[r2SCAN+rVV10] Hf(NMe2)4 adsorbed on bare C54-TiSi2(001), coverage 0.64 × 10¹⁴ cm⁻², molecular state (remark: the thin slab distorts; the surface is metastable, as it has a lower form): shortest Hf(adsorbate)-Si(surface) bond length = 2.85 Å, shortest N(adsorbate)-Ti(surface) bond length = 2.11 Å, largest adsorption-induced change in Hf-N bond length = 0.315 Å, largest adsorption-induced change in C-N bond length = 0.028 Å
[r2SCAN+rVV10] HfI4/Si(100) adsorption system, bare p(2×2) substrate with buckled dimers, coverage 0.85 × 10¹⁴ cm⁻², molecular state: shortest Hf(adsorbate)-Si(surface) bond length = 2.69 Å, shortest I(adsorbate)-Si(surface) bond length = 2.55 Å, largest adsorption-induced change in Hf-I bond length = 0.449 Å